Calculated properties

Task: estimate the DFT-r2SCAN result for oxygen vacancy (V_O) close to the interface between amorphous SiO2 and amorphous InGaZnO4 (5.6 Å into the amorphous SiO2 from interface 2) (remark: one site in one model; the same calculation in HSE06 missed its lab check).
Answer: +2/0 CTL referenced to the VBM of amorphous InGaZnO4 1.36 eV

Task: estimate the HISS result for V_O + S near the interface of a-Al2O3 on a-InGaZnO4 (5.1 Å into the amorphous Al2O3 from interface 1) (remark: one site in one model; a metastable level in HSE06; the glass itself may hold the carrier; the same calculation in HSE06 missed its lab check).
Answer: +3/+2 CTL referenced to the VBM of amorphous InGaZnO4 0.87 eV